Calculated properties

At the HSE06 ΔSCF on r2SCAN geometries level, rhenium at the gallium position (Re_Ga) in GaAs (charge 0, atom: Ga with 4 As at 2.45 to 2.48 Å, 4.0 Å from the defect) (remark: such values missed their lab check, which had only other elements; one k-point can split like atoms by about 0.3 eV) shows a core-level Ga 2p binding-energy shift (relative to the perfect crystal) of -0.11 eV.

According to HSE06 ΔSCF on r2SCAN geometries, a Ga atom (neighbours O at 1.81, 1.83 and 1.88 Å; H at 1.60 Å; nearest metal Zn at 2.89 Å; 1.53 Å from the defect) at an O vacancy holding two H (charge +2; as one H on metal and a hydroxyl; the missing O was bonded to 2 Ga and 1 Zn; nearest metals Ga at 1.5 Å, Zn at 2.4 Å, Ga at 2.5 Å, Zn at 3.1 Å and Zn at 3.3 Å) in amorphous oxide of Ga and Zn in the atomic ratio 1:1 (remark: not checked against measurements; a learned potential made the glass; without the cell's charged background, about 0.2 eV higher per unit of positive charge) has a core-level Ga 2p binding-energy shift (relative to its element's mean in the defect-free film) of 0.31 eV.

At the r2SCAN ΔSCF level, a Ga atom (neighbours O at 1.83, 1.84, 1.85 and 1.88 Å; nearest metal Zn at 3.09 Å; 2.07 Å from the defect) at an O vacancy (charge +2; the missing O was bonded to 3 Ga; nearest metals Ga at 2.1 Å, Ga at 2.1 Å, Ga at 2.6 Å, Ga at 2.8 Å and Zn at 2.9 Å) in amorphous Ga-Zn oxide (Ga:Zn = 2:1) (remark: not checked against measurements; a learned potential made the glass; without the cell's charged background, about 0.2 eV higher per unit of positive charge) shows a core-level Ga 2p binding-energy shift (relative to its element's mean in the defect-free film) of 0.57 eV.

According to LAK ΔSCF on r2SCAN geometries, a Ga atom (neighbours O at 1.86, 1.91, 1.94 and 2.26 Å; H at 1.68 Å; nearest metal Zn at 3.02 Å; 1.68 Å from the defect) at an O vacancy with one H 5.5 Å away (charge +1; as H on metal; the missing O was bonded to 1 In and 2 Ga; the metals nearest to the vacant site are Ga at 1.8 Å, Ga at 2.1 Å, In at 2.3 Å, Ga at 2.8 Å and Ga at 3.3 Å) in amorphous multicomponent oxide with In, Ga and Zn cations in a mole ratio of 2:3:1 (remark: not checked against measurements; a learned potential made the glass; without the cell's charged background, about 0.2 eV higher per unit of positive charge) has a core-level Ga 2p binding-energy shift (relative to its element's mean in the defect-free film) of 0.45 eV.

At the HSE06 ΔSCF on r2SCAN geometries level, a Ga atom (neighbours O at 1.84, 1.89 and 1.92 Å; H at 1.52 Å; nearest metal Zn at 2.87 Å; 1.52 Å from the defect) at an O vacancy holding two H (charge 0; as two H on metals; the missing O was bonded to 3 Ga; nearest metals Ga at 1.9 Å, Ga at 2.1 Å, Ga at 2.6 Å, Ga at 3.0 Å and Ga at 3.4 Å) in amorphous oxide of Ga and Zn in the atomic ratio 5:1 (remark: not checked against measurements; a learned potential made the glass) shows a core-level Ga 2p binding-energy shift (relative to its element's mean in the defect-free film) of -0.24 eV.